Formula  Space group  System  Method  Total spin moment m$_s$ of the cell [μ_B]  Largest local spin magnetic moment μ$_{spin}$ [μ_B]
geikielite (MgTiO3)  R-3  Si substituting for Mg, 1 in 8  r2SCAN+D3(BJ)  2  0.262